Q: What does r²SCAN-D4/SMD//B3LYP-D4 with no outer waters give for the complex formation step Ba(H2O)9²⁺ + Br⁻ ⇄ BaBr(H2O)7⁺ + 2 H2O in aqueous medium (remark: the same calculation in ωB97M-V/SMD missed its lab check; the method's mean absolute error on like measurements is 10.1 log units)?
A: The base-10 logarithm of the binding constant K at 25 °C is 3.8.

Q: What does LC-ωPBE-D3(BJ)/SMD//B3LYP-D4 with no outer waters give for the anation of [Mn(H2O)6]³⁺ by C2H3O2⁻ in aqueous medium to yield [Mn(C2H3O2)(H2O)5]²⁺ and H2O (ligand, in any protonation state: acetate) (remark: the same calculation in ωB97M-V/SMD missed its lab check; the method's mean absolute error on like measurements is 10.4 log units)?
A: The base-10 logarithm of the binding constant K at 25 °C is 19.1.